Pb2BaBrF5 (P4/nmm) | r2SCAN | most intense Raman peak 354 cm-1 | area fraction of the most intense Raman line in per cent 28 | differential Raman cross section per unit volume of the strongest line 72 ×10⁻⁹ per cm per sr | combined scattering efficiency of all Raman-active modes 260 ×10⁻⁹ per cm per sr | mean ε∞ 3.53
Ho2Zn(SO4)2(TeO3)2 (P-1) | r2SCAN | square root of the a-axis mean-square displacement of Ho at 298 K 0.080 Å | √⟨u_b²⟩ of Ho at 298 K 0.077 Å | u_rms,∥c(Ho, 298 K) 0.078 Å | square root of the a-axis mean-square displacement of Zn at 298 K 0.084 Å | √⟨u_b²⟩ of Zn at 298 K 0.098 Å | u_rms,∥c(Zn, 298 K) 0.088 Å
MoW2Se6 (P3m1) | r2SCAN+rVV10 | atomic volume 21.3 Å^3/atom
SnAgTeO6 (C2/c), temperature: 600 K | r2SCAN | median velocity of phonons carrying heat along the worst-conducting direction 1.3 km s⁻¹ | median τph (heat carriers, lowest-κ direction) 8.8 ps